Simulation summary

When a Ga atom (neighbours O at 1.81, 1.83 and 1.92 Å; H at 1.65 Å; nearest metal Zn at 3.06 Å; 1.65 Å from the defect) at an O vacancy holding two H (charge +2; as one H on metal and a hydroxyl; the missing O was bonded to 1 In, 1 Ga and 2 Zn; nearest metals Ga at 1.9 Å, Zn at 2.1 Å, Zn at 2.5 Å, In at 2.6 Å and Ga at 3.5 Å) in amorphous InGaZnO4 (cooled at 3 K/ps) is calculated with HSE06 ΔSCF on r²SCAN geometries (remark: not checked against measurements; a learned potential made the glass; includes a lasting rearrangement of the glass; without the cell's charged background, about 0.2 eV higher per unit of positive charge), the Ga 2p core-level shift (CLS) from the mean Ga binding energy in the pristine film is -0.04 eV.
We ran LAK ΔSCF on r²SCAN geometries on a Ga atom (with a share of the trapped electrons; neighbours O at 1.87, 1.91 and 1.96 Å; nearest metal In at 2.73 Å; 4.15 Å from the defect) at interstitial H (charge -1; as a hydroxyl; nearest metals Ga at 2.4 Å, Zn at 2.6 Å, In at 2.7 Å, In at 2.7 Å and Zn at 3.0 Å) in amorphous In-Ga-Zn oxide (In:Ga:Zn = 1:3:6) (remark: not checked against measurements; a learned potential made the glass; metals trap two of the electrons, and in HSE06 such forms are almost never as stable as charge +1; without the cell's charged background, about 0.2 eV higher per unit of positive charge) and found that its Ga 2p core-level shift (CLS) from the mean Ga binding energy in the pristine film is -0.31 eV.
We ran LAK ΔSCF on r²SCAN geometries on a Ga atom (with a share of the trapped electrons; neighbours O at 1.88, 1.98 and 2.01 Å; nearest metal In at 2.75 Å; 2.5 Å from the defect) at interstitial H (charge -1; as a hydroxyl; nearest metals Ga at 2.5 Å, Ga at 2.7 Å, In at 2.8 Å, In at 3.0 Å and Ga at 3.2 Å) in amorphous InGaZnO_x (In/Ga/Zn molar ratio 2/3/1) (remark: not checked against measurements; a learned potential made the glass; it may ionize in a larger cell; metals trap two of the electrons, and in HSE06 such forms are almost never as stable as charge +1; without the cell's charged background, about 0.2 eV higher per unit of positive charge) and found that its Ga 2p core-level shift (CLS) from the mean Ga binding energy in the pristine film is -0.72 eV.
When a Ga atom (with a share of the trapped electrons; neighbours O at 1.98, 1.99 and 2.02 Å; nearest metal Zn at 2.50 Å; 1.62 Å from the defect) at an O vacancy holding one H (charge -1; as H on metal; the missing O was bonded to 1 In, 1 Ga and 2 Zn; nearest metals Zn at 1.4 Å, Ga at 1.6 Å, Zn at 2.3 Å, In at 2.4 Å and Ga at 3.4 Å) in amorphous InGaZnO_x (In/Ga/Zn molar ratio 1/3/2) is calculated with LAK ΔSCF on r²SCAN geometries (remark: not checked against measurements; a learned potential made the glass; it may ionize in a larger cell; metals trap two of the electrons, and in HSE06 such forms are almost never as stable as charge +1; without the cell's charged background, about 0.2 eV higher per unit of positive charge), the Ga 2p core-level shift (CLS) from the mean Ga binding energy in the pristine film is -0.53 eV.
When a Ga atom (neighbours O at 1.84, 1.88 and 1.89 Å; H at 1.64 Å; nearest metal Zn at 3.08 Å; 1.64 Å from the defect) at an O vacancy holding one H (charge +1; as H on metal; the missing O was bonded to 1 In, 1 Ga and 1 Zn; nearest metals Ga at 1.8 Å, Zn at 2.0 Å, In at 2.5 Å, Zn at 3.3 Å and In at 3.8 Å) in amorphous In-Ga-Zn oxide (In:Ga:Zn = 5:1:6) is calculated with HSE06 ΔSCF on r²SCAN geometries (remark: not checked against measurements; a learned potential made the glass; without the cell's charged background, about 0.2 eV higher per unit of positive charge), the Ga 2p core-level shift (CLS) from the mean Ga binding energy in the pristine film is 0.54 eV.
We ran HSE06 ΔSCF on r²SCAN geometries on a Ga atom (neighbours O at 1.82, 1.87, 1.90 and 1.92 Å; nearest metal Ga at 2.80 Å; 2.12 Å from the defect) at an O vacancy (charge +2; the missing O was bonded to 3 Ga; nearest metals Ga at 1.7 Å, Ga at 2.1 Å, Ga at 2.2 Å, Ga at 2.4 Å and Ga at 3.2 Å) in amorphous In-Ga oxide (In:Ga = 1:5) (remark: not checked against measurements; a learned potential made the glass; without the cell's charged background, about 0.2 eV higher per unit of positive charge) and found that its Ga 2p core-level shift (CLS) from the mean Ga binding energy in the pristine film is 0.92 eV.
When the N_O–Ga_i pair in monoclinic Ga2O3 (charge +2, on the Ga site with 4 O at 1.84 to 1.87 Å and the O site with 3 Ga at 1.84 to 1.94 Å, atom: Ga with 1 N at 1.81 Å, 3 O at 1.85 to 1.90 Å and 1 Ga at 2.53 Å, part of the defect) is calculated with HSE06 ΔSCF on r²SCAN geometries (remark: such values missed their lab check, which had only other elements), the Ga 2p XPS chemical shift vs. the mean of all gallium sites in the defect-free crystal is 0.93 eV.
When a Ga atom (neighbours O at 1.80, 1.86 and 1.87 Å; H at 1.70 Å; nearest metal In at 2.95 Å; 1.7 Å from the defect) at an O vacancy holding one H (charge +1; as H on metal; the missing O was bonded to 2 In, 1 Ga and 1 Zn; nearest metals Ga at 2.0 Å, In at 2.3 Å, In at 2.5 Å, Zn at 2.5 Å and In at 3.4 Å) in amorphous In-Ga-Zn oxide (In:Ga:Zn = 5:1:3) is calculated with HSE06 ΔSCF on r²SCAN geometries (remark: not checked against measurements; a learned potential made the glass; without the cell's charged background, about 0.2 eV higher per unit of positive charge), the Ga 2p core-level shift (CLS) from the mean Ga binding energy in the pristine film is 0.25 eV.
We ran r²SCAN ΔSCF on a Ga atom (with a share of the trapped electrons; neighbours O at 1.89, 1.94, 1.95 and 2.07 Å; nearest metal In at 2.75 Å; 1.75 Å from the defect) at an O vacancy (charge 0; the missing O was bonded to 1 In and 2 Ga; nearest metals In at 1.6 Å, Ga at 1.7 Å, Ga at 2.1 Å, Ga at 3.5 Å and Ga at 3.7 Å) in amorphous InGaZnO_x (In/Ga/Zn molar ratio 1/2/1) (remark: not checked against measurements; a learned potential made the glass) and found that its Ga 2p core-level shift (CLS) from the mean Ga binding energy in the pristine film is -0.41 eV.
We ran PBEsol ΔSCF on r²SCAN geometries on P on Ga's site in zinc-blende GaAs (space group F-43m) (charge 0, atom: Ga with 4 As at 2.42 to 2.48 Å, 3.9 Å from the defect) (remark: such values missed their lab check, which had only other elements; metastable, as the same atoms form a lower defect; one k-point can split like atoms by about 0.3 eV) and found that its ΔBE(Ga 2p) vs. defect-free bulk is -0.22 eV.
We ran HSE06 ΔSCF on r²SCAN geometries on As_Ga in hexagonal GaN (charge +2, atom: Ga with 4 N at 1.92 to 2.04 Å, 3.2 Å from the defect) (remark: such values missed their lab check, which had only other elements) and found that its ΔBE(Ga 2p) vs. defect-free bulk is 0.98 eV.
We ran r²SCAN ΔSCF on a Ga atom (neighbours O at 1.91, 1.91, 1.92 and 1.93 Å; H at 1.68 Å; nearest metal Ga at 3.21 Å; 1.68 Å from the defect) at interstitial H (charge -1; as H on metal; nearest metals Ga at 1.7 Å, In at 1.7 Å, Ga at 2.6 Å, In at 2.9 Å and In at 3.4 Å) in amorphous InGaO_x (In/Ga = 3/1) (remark: not checked against measurements; a learned potential made the glass; usually not the lowest form at this charge; includes a lasting rearrangement of the glass; without the cell's charged background, about 0.2 eV higher per unit of positive charge) and found that its Ga 2p core-level shift (CLS) from the mean Ga binding energy in the pristine film is -0.25 eV.
We ran HSE06 ΔSCF on a Ga atom (bonded to 4 N at 1.89 to 2.33 Å and 1 H at 1.94 Å; bonded to the added H; 1.7 Å into the Al0.25Ga0.75N from the interface at the N face (000-1) of GaN) at interstitial H (charge +1; 0.2 Å into the GaN from the interface at the N face (000-1) of GaN) in a stack of fully strained Al0.25Ga0.75N on (0001) GaN (remark: atoms' shifts narrowly missed their lab check; one small model of the interface; the alloy is an ordered stand-in; includes this model's interface dipole) and found that its ΔBE(Ga 2p) vs. the interior average of defect-free GaN is 1.18 eV.
We ran r²SCAN ΔSCF on a Ga atom (with a share of the trapped electrons; neighbours O at 1.88, 1.95 and 1.98 Å; nearest metal In at 2.60 Å; 2.37 Å from the defect) at interstitial H (charge -1; as a hydroxyl; nearest metals Ga at 2.4 Å, In at 2.7 Å, In at 2.8 Å, In at 2.8 Å and In at 3.2 Å) in amorphous In-Ga oxide (In:Ga = 2:1) (remark: not checked against measurements; a learned potential made the glass; it may ionize in a larger cell; metals trap two of the electrons, and in HSE06 such forms are almost never as stable as charge +1; without the cell's charged background, about 0.2 eV higher per unit of positive charge) and found that its Ga 2p core-level shift (CLS) from the mean Ga binding energy in the pristine film is -0.38 eV.
When a Ga atom (neighbours O at 1.79, 1.84 and 1.90 Å; H at 1.64 Å; nearest metal Ga at 3.00 Å; 1.64 Å from the defect) at an O vacancy holding one H (charge +1; as H on metal; the missing O was bonded to 3 Ga; nearest metals Ga at 1.8 Å, Ga at 2.0 Å, Ga at 2.3 Å, Ga at 3.3 Å and Zn at 3.4 Å) in amorphous GaZnO_x (Ga/Zn = 2/1) is calculated with HSE06 ΔSCF on r²SCAN geometries (remark: not checked against measurements; a learned potential made the glass; without the cell's charged background, about 0.2 eV higher per unit of positive charge), the Ga 2p core-level shift (CLS) from the mean Ga binding energy in the pristine film is 0.51 eV.
When a Ga atom (bonded to 3 N at 1.85 to 1.87 Å; 2.3 Å from the defect's centre; 1.2 Å into the GaN from the interface at the Ga face (0001) of GaN) at a Ga dangling bond (backed by three N) with added H (charge +2; 1.1 Å into the amorphous SiO2 from the interface at the Ga face (0001) of GaN) in a stack of GaN/SiO2 heterostructure formed on the polar surfaces of GaN is calculated with r²SCAN ΔSCF on HSE06 geometries (remark: atoms' shifts narrowly missed their lab check; one small model of the interface; the passivant doesn't stay bonded at the defect; a bond of the stack has broken; the defect has rebonded away from its first site), the Ga 2p chemical shift relative to the same atom in the absence of the defect is 2.13 eV.